Calculated properties

## CsCuF₃ (P4/mbm), (101) facet, 8.4 Å thick
r²SCAN results
total magnetic moment per atom: 0.20 Bohr magnetons per atom

## MnPdNiGa (I4̄m2), (100) facet, 9.5 Å thick
LDA results
total magnetic moment per atom: 1.03 Bohr magnetons per atom

## Ni₃Pt₅Pd₆Al₂ (C2)
HSEsol results
remark: doubtful
total magnetic moment per atom: 0.31 Bohr magnetons per atom

## CoCu₈ (I4/mmm), (001) facet, 7.1 Å thick
vdW-DF-C09 results
total magnetic moment per atom: 0.12 Bohr magnetons per atom

## MnRhNiGa (F4̄3m), (110) facet, 8.3 Å thick
HSE03 results
total magnetic moment per atom: 1.31 Bohr magnetons per atom

## ScFeSi (I4/mmm), (100) facet, 7.7 Å thick
HISS results
total magnetic moment per atom: 0.66 Bohr magnetons per atom

## MgYCo₃Cu (R3m)
r²SCAN results
total magnetic moment per atom: 0.60 Bohr magnetons per atom

## VNbO₄ (C2/c), (010) facet, 10.0 Å thick
HSE06 results
total magnetic moment per atom: 0.33 Bohr magnetons per atom

## PbMn2Br6 (C2/m)
HISS results
total magnetic moment per atom: 1.11 Bohr magnetons per atom

## CoPt₂Ni₂ (R3m)
PBEsol results
total magnetic moment per atom: 0.73 Bohr magnetons per atom

## Pt4Ni3Pd3Cu2 (I4/mmm)
r²SCAN results
remark: doubtful
total magnetic moment per atom: 0.36 Bohr magnetons per atom

## UAs (Fm3̄m), (001) facet, 11.4 Å thick
PBEsol results
total magnetic moment per atom: 1.20 Bohr magnetons per atom

## FeSb₂O₆ (P4₂/mnm), (100) facet, 4.7 Å thick
PBEsol results
total magnetic moment per atom: 0.46 Bohr magnetons per atom

## MnSbSe2Br (Pnma), (001) surface, 12.7 Å film
r2SCAN+rVV10 results
remark: not the ground state
total magnetic moment per atom: 1.00 Bohr magnetons per atom

## CoPtCu₃ (Cm)
PBEsol results
total magnetic moment per atom: 0.32 Bohr magnetons per atom

## Cd₂Mn₃O₈ (C2/m), (110) facet, 10.0 Å thick
PBEsol results
remark: not the ground state
total magnetic moment per atom: 0.69 Bohr magnetons per atom

## Mn₃RuIn₄Sn₄ (P4)
BEEF-vdW results
total magnetic moment per atom: 0.66 Bohr magnetons per atom

## Ce₂O₂S (P3̄m1)
TM results
total magnetic moment per atom: 0.40 Bohr magnetons per atom

## CoPt₄Ni (P4/mmm), (110) facet, 7.7 Å thick
AM05 results
total magnetic moment per atom: 0.61 Bohr magnetons per atom

## Ni5Ge (Cmmm), (010) surface, 10.4 Å film
HSE06 results
remark: doubtful: the run may have ended in a false, metastable or unconverged electronic or spin state
total magnetic moment per atom: 0.63 Bohr magnetons per atom

## Nb₂TiVS₅O₃ (Cm)
AM05 results
total magnetic moment per atom: 0.17 Bohr magnetons per atom

## Mn4FePtNi4, (110) film, about 9 Å thick (on the ordered crystal's own axes), with Cr for the outermost Mn
HISS results
total magnetic moment per atom: 2.35 Bohr magnetons per atom

## Na₂UI₆ (R3̄)
rVV10 results
total magnetic moment per atom: 0.22 Bohr magnetons per atom

## ScHfCu, film with its surfaces parallel to the (100) planes, thickness of about 8 Å, with substitution of the outermost Cu by Ni
PBEsol results
total magnetic moment per atom: 0.08 Bohr magnetons per atom

## GdZnPO (R-3m), (11-20) surface, 7.8 Å film
PBEsol results
total magnetic moment per atom: 1.75 Bohr magnetons per atom

## TiCo₄Ge₆ (I4̄2m), (100) facet, 9.1 Å thick
r2SCAN+rVV10 results
total magnetic moment per atom: 0.28 Bohr magnetons per atom

## MnPdS₂ (R3̄m), (101̄0) facet, 4.5 Å thick
vdW-DF-C09 results
total magnetic moment per atom: 0.47 Bohr magnetons per atom

## CaMnFeSi₂ (I4̄m2), (100) facet, 7.7 Å thick
PBEsol results
total magnetic moment per atom: 0.70 Bohr magnetons per atom

## RbKMnF6 (F-43m)
PBEsol results
total magnetic moment per atom: 0.33 Bohr magnetons per atom

## Co₅Ni₂ (C2/m)
vdW-DF2 results
total magnetic moment per atom: 1.30 Bohr magnetons per atom

## FeCoSi, (010) film, about 7 Å thick
LDA results
total magnetic moment per atom: 0.95 Bohr magnetons per atom

## Hf₂IrRhCo₂Ga₂ (P4̄m2)
PBEsol results
total magnetic moment per atom: 0.20 Bohr magnetons per atom